First-principles data

| Crystal | Symmetry | System | Theory | Remark | Result |
|---|---|---|---|---|---|
| MgZn2-type ScOs2 | - | +1.5% [1-100] uniaxial strain | DFT-r2SCAN | doubtful: the k-mesh, or the interpolation on it, may be too coarse | strain energy per atom 2.328 meV per atom; uniaxial normal stress (compression negative) 2.572 GPa |
| orthorhombic W3MoO12 | Pmm2 | (001)-plane biaxial strain: +0.75% | DFT-PBE | - | strain energy per atom 1.878 meV per atom; average in-plane normal stress (+ tensile, − compressive) 3.046 GPa |
| trigonal GeSi2C2Sn | P3m1 | (0001)-plane biaxial strain: +2.25% | PET-OMat-S (machine-learned potential) | - | strain energy per atom 10.62 meV per atom; average in-plane normal stress (+ tensile, − compressive) 4.662 GPa |
| tetragonal PtCoB2 | I-4m2 | (001)-plane biaxial strain: +1.5% | CHGNet 0.3.0 (machine-learned potential) | - | strain energy per atom 1.484 meV per atom; average in-plane normal stress (+ tensile, − compressive) 1.029 GPa |
| W3MoS8 | P-6m2 | -4.5% biaxial strain in the (0001) plane | CHGNet 0.3.0+D3(BJ) (machine-learned potential) | - | strain energy per atom 51.67 meV per atom; average in-plane normal stress (+ tensile, − compressive) -10.21 GPa |
| trigonal Ga4TeSe2S | P3m1 | (0001)-plane biaxial strain: -1.5% | PET-MAD-S 1.6+D3(BJ) (machine-learned potential) | - | strain energy per atom 4.308 meV per atom; average in-plane normal stress (+ tensile, − compressive) -1.837 GPa |
| orthorhombic MgPb2Se2Te | Imm2 | (010)-plane biaxial strain: -0.75% | DFT-PBEsol | - | strain energy per atom 1.481 meV per atom; average in-plane normal stress (+ tensile, − compressive) -1.137 GPa |
| M'-YTaO4 | P2/c | +2.25% shear strain between [010] and [100] | SevenNet-0 (machine-learned potential) | - | strain energy per atom 1.163 meV per atom; shear stress 1.291 GPa |
| δ-Pd2Al3 | P-3m1 | -1.5% biaxial strain in the (11-20) plane | MEAM (force field) | - | strain energy per atom 4.003 meV per atom; average in-plane normal stress (+ tensile, − compressive) -2.962 GPa |
| Hf4AlN3 | P63/mmc | +1% biaxial strain in the (0001) plane, other dimensions held | PET-OMAD-S (machine-learned potential) | - | strain energy per atom 3.602 meV per atom; average in-plane normal stress (+ tensile, − compressive) 4.215 GPa |
| rock-salt AlN | - | +1.6% (111) biaxial strain, out-of-plane dimension fixed | PET-MAD-S 1.6 (machine-learned potential) | - | strain energy per atom 8.040 meV per atom; average in-plane normal stress (+ tensile, − compressive) 9.652 GPa |
| rhombohedral MoCo | R-3m | (0001)-plane biaxial strain: +0.75% | EAM (force field) | - | strain energy per atom 1.124 meV per atom; average in-plane normal stress (+ tensile, − compressive) 1.673 GPa |
| monoclinic Pt2PdNiSi4 | Pm | (001)-plane biaxial strain: -0.75% | MACE-MPA-0 (machine-learned potential) | - | strain energy per atom 1.151 meV per atom; average in-plane normal stress (+ tensile, − compressive) -1.744 GPa |
| monoclinic TaNb5N6 | C2/m | +2% (001) biaxial strain, out-of-plane dimension fixed | PET-MAD-S 1.6 (machine-learned potential) | - | strain energy per atom 16.68 meV per atom; average in-plane normal stress (+ tensile, − compressive) 11.69 GPa |
| ScInAl2N4 | Pm | +1.5% biaxial strain in the (100) plane | DFT-PBEsol | - | strain energy per atom 4.767 meV per atom; average in-plane normal stress (+ tensile, − compressive) 4.060 GPa |
| tetragonal PdPb2 | I4/mcm | (001)-plane biaxial strain: +0.5% | PET-OMat-S (machine-learned potential) | - | strain energy per atom 0.336 meV per atom; average in-plane normal stress (+ tensile, − compressive) 0.421 GPa |